Calculated properties

DFT (PBE) gives tetragonal PbSrTi₂O₆ [P4/mmm, tetragonal] (under 10 GPa pressure) a harmonic mean of the directional hole effective masses of 0.487 mₑ.
mBJ predicts that KBiTi2O6 [Fm-3m] (remark: doubtful) has a harmonic mean of the directional hole effective masses of 1.647 mₑ.
r2SCAN meta-GGA predicts that GaBN2 [R3m] (at 5 GPa) has a lattice parameter along the a axis of 2.872 Å, a c of 14.23 Å, a theoretical density of 5.318 g cm⁻³, a ⟨dNN⟩ of 1.642 Å, a distance from boron to the closest atom in its first coordination shell of 1.489 Å and a longest B bond length in the first coordination shell of 1.489 Å.
r²SCAN+rVV10 predicts that rhombohedral NiPSe₃ [R3, rhombohedral] (-0.75% biaxial strain parallel to (0001)) has a me* of 1.25 mₑ.